Crystal & Space group & Case & Method & Remark & Electron effective mass [m₀] & lab value \\
\hline
C10H8N2S & No. 2 & - & HISS & - & 2.42 & - \\
LaTaN2O & No. 99 & - & LDA & - & 0.18 & - \\
MgZnHfO4 & No. 74 & - & r2SCAN & - & 0.39 & - \\
K3Na2AuO2Te & No. 115 & - & HSE06 & - & 1.00 & - \\
YScGaN3 & Imm2 & at 5 GPa & PBEsol & - & 0.33 & - \\
In3Ga2P2As3 & No. 8 & - & r2SCAN & - & 0.05 & - \\
Ba2TlSbO6 & No. 148 & - & PBEsol & - & 0.49 & - \\
Zn2Sc2S2Se3 & No. 164 & - & LDA & - & 0.43 & - \\
CO2 (carbon dioxide) & No. 20 & - & LDA & - & 1.40 & - \\
orthorhombic bismuth triselenide & No. 62 & +1.5% shear strain between [010] and [001] & PBEsol & - & 0.19 & unstrained Bi2Se3 (R-3m): electron mass 0.155 m_e \\
CI3F & No. 62 & - & r²SCAN+D3(BJ) & doubtful & 1.95 & - \\
Au2GeSe3 & No. 36 & -0.75% biaxial strain in the (100) plane & LDA & - & 0.41 & - \\
cristobalite-type PNO & No. 24 & - & r2SCAN & - & 0.71 & - \\
Tl2VSCl5 & No. 107 & on the lattice of Tl2TaSCl5 & BLYP & - & 2.46 & - \\
C22H32Te4 & No. 2 & - & PBEsol+D3(BJ) & - & 2.36 & - \\
B3 magnesium telluride & - & at 3 GPa & BLYP & - & 0.18 & - \\
keatite (SiO2) & P43212 & -4.5% uniaxial strain along [110] & PBEsol & - & 0.54 & SiO2 (amorphous): electron mass 0.5 m_e (film, tunnelling effective mass, thermally grown thin oxide, Fowler-Nordheim tunnelling) \\
C15H15N3O2 & No. 2 & at 2 GPa & PBEsol+D3(BJ) & - & 2.41 & - \\
SrPbLa2CoTe2O12 & No. 146 & on the lattice of BaSrLa2CoTe2O12 & r2SCAN & - & 4.30 & - \\
TlHBr2 & No. 140 & +4.5% shear strain between [110] and [001] & r2SCAN & - & 0.32 & - \\
LaSnO2Br & Cm & - & PBEsol & doubtful & 1.44 & - \\
C14H10Br2 & No. 14 & at 1 GPa & HSE06+D3 & doubtful: the result may have an error that comes from the set-up or the analysis & 2.39 & - \\
LaCrH6 & No. 166 & - & r2SCAN & not the ground state & 0.47 & - \\
Rh4Sb4SeS3 & No. 146 & - & LDA & doubtful & 1.50 & - \\